Calculated properties

Calculations on Ag2HgSnTe2Se2 (Fmm2) with r2SCAN+SOC (remark: The undoped crystal's own electrons and holes change the coefficient by 10 μV/K or more up to 10¹⁹ per cm³ at 300 K, up to 10²⁰ at 600 K and up to 10²⁰ at 900 K, and the second set's often at heavier doping and lower temperature too. Those values, of which some even have their sign reversed, hang on the overlap, and on giving electrons and holes the same relaxation time. r2SCAN can close a real gap. HSE06 gives these bands a gap of 0.12 eV) yield a undoped conductivity over relaxation time (c, 300 K) of 0.74 ×10¹⁸ per Ω m s, a undoped conductivity over relaxation time (c, 600 K) of 2.5 ×10¹⁸ per Ω m s and a undoped conductivity over relaxation time (c, 900 K) of 4.9 ×10¹⁸ per Ω m s.